First-principles data

According to r2SCAN meta-GGA, η-AuSn4 in Ccce, No. 68 has an E_form of 0.03 eV/atom. As measured, AuSn4 (phase not stated) has a formation enthalpy of -9.25 kcal/mol (298.15 K).